First-principles data

| compound | symmetry | case | theory | remark | result |
|---|---|---|---|---|---|
| InSbSe3 | - | isolated sheet | HSE06 | doubtful | ionisation energy 5.61 eV |
| PtCo2Ir | R-3m, no. 166 | - | PET-OMat-S (machine-learned potential) | - | formation enthalpy 0.00 eV per atom |
| TiHf5N6 | R32, no. 155 | Pb substitutional on Hf (Pb_Hf) (site 1 of 2), 1-in-20 replacement | r2SCAN+rVV10 | - | density of states N(E) averaged over approximately EF ± 0.4 eV 0.270 states/eV per atom |
| V2WMoS8 | P-6m2 | neutral Mo-on-V antisite, 36-atom cell | optPBE-vdW | - | density of states N(E) averaged over approximately EF ± 0.4 eV 0.312 states/eV per atom; spin polarization ratio near the Fermi energy -10.73 %; total spin magnetic moment of the cell 2.429 Bohr magnetons; max. atomic spin moment ms 0.763 Bohr magnetons |
| AgPt5 | Cmmm, no. 65 | (010) surface plane, slab thickness = 11.8 Å | vdW-DF-C09 | - | theoretical bandgap 0.00 eV |
| IrLaCa2 | Pnma, no. 62 | (010) surface plane, slab thickness = 9.6 Å | HSE06 | - | density of states N(E) averaged over approximately EF ± 0.2 eV 0.708 states/eV per atom |
| ordered Sn0.3Ge0.6Si0.1 | Cm, no. 8 | Sb substitutional on Ge (Sb_Ge) (site 2 of 6), 1-in-18 replacement | PBEsol | - | energy of substitution 0.63 eV |
| Al5AsSb4 | Imm2 | (100) surface, 8.6 Å film | r²SCAN | - | surface formation energy 0.66 J m-2 |
| Al3MoSc2 | R-3m, no. 166 | - | TPSS | - | density of states N(E) averaged over approximately EF ± 0.4 eV 0.732 states/eV per atom |
| SnTi4N2O | P-6m2, no. 187 | (11-20) surface plane, slab thickness = 7.6 Å | r²SCAN | - | density of states N(E) averaged over approximately EF ± 0.2 eV 0.569 states/eV per atom |
| GaAlLiSc2 | Pmc21, no. 26 | - | r²SCAN | - | average distance from Al to its 9 nearest neighbors 2.844 Å |
| CoTeO3 | Pnma | (001) surface, 5.3 Å film | PET-OMat-S (machine-learned potential) | not the ground state | surface formation energy 0.32 J m-2 |
| Ga2NiY | Cmcm, no. 63 | - | SOGGA | doubtful: it includes the strain energy of another functional's geometry | formation enthalpy -0.71 eV per atom |
| Pb4Sn4S4TeSe3 | Cm | - | r²SCAN | doubtful | directionally averaged hole effective mass (harmonic mean) 0.126 mₑ |
| SnZrS4 | Imma, no. 74 | (110) surface plane, slab thickness = 5.1 Å | HSE03 | - | theoretical lowest direct bandgap 2.088 eV |
| V3Mo | Immm | (010) surface, 12.8 Å film | HSE06 | doubtful: it includes the strain energy of another functional's geometry | surface formation energy 2.83 J m-2 |